Calculated properties

Formula  Space group  Case  Functional  Remark  Result
ZrS₂Br₂  P1̄, #2  nanosheet, 4L  HSE06+D3(BJ)  doubtful: the cell may not be fully relaxed  calculated band gap 2.30 eV
Au₂Cu₂Sn₃Bi  P3m1, #156  -  PET-MAD-S 1.6 (machine-learned potential)  -  shear modulus (Hill average) 26.92 GPa; Young's modulus (Hill average) 72.87 GPa; elastic constant C11 116.0 GPa; elastic constant C12 71.75 GPa; elastic constant C13 57.04 GPa; elastic constant C33 141.7 GPa
LaYGeSe  R3m  (11-20) surface, 4.2 Å film  HSE12s  -  ionization energy 3.73 eV
NiAu4Zn3  P4/mmm  (110) surface, 6.6 Å film  DFT-r2SCAN  -  mean distance to the nearest neighbour 2.651 Å; distance between the film's outermost nuclei 4.726 Å; shortest distance between two atoms 2.581 Å
(112̄0) KGeO₆I surface  P312, #149  slab thickness = 7.6 Å  DFT-HSE06  -  ionization energy 7.65 eV
Sc2SnN  -  (11-20) film, about 10 Å thick (on the ordered crystal's own axes), with Y for the outermost Sc  DFT-r2SCAN  -  work function 2.84 eV
MgO2  Pa-3  Ga substituting for Mg, 1 in 16  DFT-r2SCAN  -  net spin moment of the cell 1 μB; largest spin moment on one atom 0.066 μB
(001) FeCo₂ surface  C2/m, #12  slab thickness = 15.8 Å  DFT-PBEsol  -  density of states within about 0.2 eV of the Fermi level 0.978 states/eV per atom; spin polarisation near the Fermi level -66.31 %; largest spin moment on one atom 2.644 μB